Na<sub>4</sub>SiGeS<sub>4</sub>O<sub>2</sub> (space group Cm); r²SCAN (remark: doubtful: it includes the strain energy of another functional's geometry); mixing enthalpy with respect to Cm Na<sub>4</sub>SiGeO<sub>6</sub> and Cm Na<sub>4</sub>SiGeS<sub>6</sub>: -46.10 meV per atom